First-principles data

- the reaction HCOOH* → HCO* + OH* on Ir(100): RPBE//rev-vdW-DF2 forward barrier E$_a$,fwd, referenced to the adsorbed reactant 0.49 eV, E$_{TS}$ relative to the gas-phase reactant 0.29 eV